Calculations on RaIrPdSe6 (P-6m2) with DFT-r2SCAN (remark: doubtful: the cell's symmetry or starting geometry may have kept it from a lower structure) yield a mass density of 6.615 g cm⁻³, an a-axis lattice constant of 6.624 Å and a c lattice constant of 6.597 Å.

Calculations on Rb5AuO2Se (P4/mmm) with MACE-MPA-0 (machine-learned potential) yield a G_Hill of 10.96 GPa, a Young's modulus (Voigt–Reuss–Hill average) of 28.28 GPa, a C11 of 42.54 GPa, a C12 of 6.14 GPa, a C13 of 12.12 GPa and a C33 of 61.62 GPa.